Be₄Cu₆ThY (P6/mmm, #191) by DFT-r2SCAN => net moment 0.0 μB per atom